First-principles data

Formula & Case & Functional & Remark & Mean abs(C_Q) of ¹⁷O over 8 sites [MHz] & min abs(C_Q) of ¹⁷O over 8 sites [MHz] & Largest absolute ¹⁷O quadrupole coupling constant C_Q among 8 sites [MHz] & Standard deviation (1σ) of the magnitude of the ¹⁷O quadrupolar coupling constant C_Q over 8 sites [MHz] \\
\hline
InGaZnO$_{4}$ in a low-density amorphous state at 5.53 g/cm³ & hydroxyl's O at an O vacancy holding two H (charge +2) & HSE06 on r²SCAN geometries & such values missed their lab check; a learned potential made the glass; some sites include a lasting rearrangement of the glass & 5.89 & 4.03 & 7.46 & 1.06 \\